- clean Rh(111), surface Rh atom (bonded to 9 Rh, and to O of the adsorbate; 0.1 Å above the adsorbate-free surface's top heavy atom; one of 2 alike) beside intact adsorbed acetylacetone (enol), adsorbed at a surface density of 1.01 × 10¹⁴ per cm²: r²SCAN+rVV10 minimum Rh–Rh bond length 2.65 Å, longest Rh–Rh bond length 2.75 Å, d(Rh–O_ads) 2.33 Å